Simulation summary

## amorphous In-Ga-Zn-O (In:Ga:Zn = 3:2:1), metal with a share of the trapped electrons at interstitial H (charge -1; with two electrons trapped on metals)
r2SCAN results
remark: such values missed their lab check, which had only other elements; a learned potential made the glass; most sites may ionize in a larger cell; some sites include a lasting rearrangement of the glass; most sites are probably less stable than at charge +1
mean magnitude of the ¹¹⁵In quadrupolar coupling constant C_Q over 45 sites where that atom is In: 251 MHz
smallest absolute ¹¹⁵In quadrupole coupling constant C_Q among 45 sites where the atom is In: 95 MHz
upper end of the range of ¹¹⁵In C_Q magnitudes at 45 indium sites: 455 MHz
variability (1 SD) in the magnitude of the ¹¹⁵In QCC (C_Q) across 45 In-occupied sites: 84 MHz
site-averaged magnitude of C_Q for ¹¹⁵In coordinated to 3 O (10 sites): 284 MHz
site-averaged magnitude of C_Q for ¹¹⁵In coordinated to 4 O (22 sites): 263 MHz

## non-crystalline InGaZnO4 formed by cooling at 3 kelvin per picosecond, nearest metal to an H on metal at interstitial H (charge -1)
r2SCAN results
remark: such values missed their lab check, which had only other elements; a learned potential made the glass; most sites include a lasting rearrangement of the glass; most sites probably have a lower form
mean magnitude of the ¹¹⁵In quadrupolar coupling constant C_Q over 8 sites where that atom is In: 293 MHz
smallest absolute ¹¹⁵In quadrupole coupling constant C_Q among 8 sites where the atom is In: 102 MHz
upper end of the range of ¹¹⁵In C_Q magnitudes at 8 indium sites: 470 MHz
variability (1 SD) in the magnitude of the ¹¹⁵In QCC (C_Q) across 8 In-occupied sites: 128 MHz
mean abs(C_Q) of ¹¹⁵In over 3 sites coordinated by 4 O and 1 H: 273 MHz
mean abs(C_Q) of ¹¹⁵In over 4 sites coordinated by 5 O and 1 H: 263 MHz